DFT results

hydroxylated α-cristobalite SiO2(101) (single silanols, 4.9 OH/nm²), band of the Si-O stretch of OH bonded to Hf and Si (one mode per cell) at the reacting site before the step O-HfCl3* + Me2NNH2 → O-HfCl2(NHNMe2)* + HCl (earlier: HfCl4 binds at O-H and loses Cl as HCl), 1.6 nm² surface cell by r²SCAN+rVV10 (remark: such values missed their lab check in r2SCAN+rVV10; less sure, as it couples to atoms that were held) → harmonic vibrational frequency 829 cm^-1, harmonic frequency of the deuterated isotopologue (D replacing H) 809 cm^-1